Calculated properties

When Fe2AlSi (space group Fm-3m) is calculated with DFT-r2SCAN, the L* value is 74, the CIELAB red-green coordinate a* is -3, the CIE b* is 5 and the CIELAB chroma C* is 6. We ran DFT-r2SCAN on orthorhombic SrPdPtP (space group No. 44) and found that its reflectivity at 450 nm is 46 %, its reflectivity at 550 nm is 41 %, its reflectivity at 633 nm is 41 % and its reflectivity at 650 nm is 42 %. We ran DFT-r2SCAN on tetragonal Ba2Au4Ge3Sb (space group No. 115) and found that its 400–700 nm absorption cross section per volume of a sphere in water in the small-particle limit is 19 μm²/μm³ and its 700–1350 nm absorption cross section per volume of a sphere in water in the small-particle limit is 7.5 μm²/μm³. We ran DFT-r2SCAN on cubic V6PdSn (space group No. 200) and found that its net spin moment is 0.00 μB/atom. We ran DFT-r2SCAN on La5Ir2Sn (space group I4/mcm) and found that its average atomic basin volume of lanthanum from Bader analysis is 25.8 Å^3, its average atomic basin volume of iridium from Bader analysis is 31.1 Å^3 and its average atomic basin volume of tin from Bader analysis is 43.8 Å^3. When tetragonal HfTiGe2O8 (space group No. 119) is calculated with DFT-r2SCAN, the ΔE(VB1–VB2) is 0.05 eV. We ran DFT-r2SCAN on orthorhombic Pd5PtZn6 (space group No. 71) (remark: elastically unstable) and found that its elastic constant C44 is 79.9 GPa, its elastic constant C55 is -16.6 GPa and its elastic constant C66 is 79.6 GPa. When orthorhombic Ba5(BO3)3(CN) (space group No. 20) is calculated with DFT-r2SCAN, the bulk/shear modulus ratio is 2.97, the longitudinal wave velocity is 4.49 km/s, the transverse wave speed cT is 2.17 km/s, the average sound velocity is 2.43 km/s, the TD is 286 K and the glass limit of κ_lat is 0.76 W/m·K.